Simulation summary

Rh₃Se₈ in #148, r2SCAN structure by r²SCAN + spin-orbit coupling => mean Fermi velocity 4.11 ×10⁵ m/s